DFT results

a Si vacancy near the interface of SiO2 on 4H-SiC(11-20), 5.3 Å into the 4H-SiC from interface 1, at a site bonded to 4 C
functional: HSE06 hybrid DFT
remark: one site in one model; this method missed its lab check
optical transition level for charge -1 → -2 above E$_{V}$ of 4H-SiC: 2.76 eV
reorganisation energy released in charge state -2 after vertical charge transition from -1: 0.36 eV
optical transition level for charge -2 → -1 above E$_{V}$ of 4H-SiC: 2.05 eV
reorganisation energy released in charge state -1 after vertical charge transition from -2: 0.35 eV
ΔQ between the relaxed geometries of charge states -1 and -2: 0.9 amu^½ Å